formula; space group; theory; ΔE(VB1–VB2) [eV]
Rb3La2PmSe6; C2/m; r2SCAN+rVV10; 0.00
wolframite-type GaTaO4; -; r²SCAN; 0.00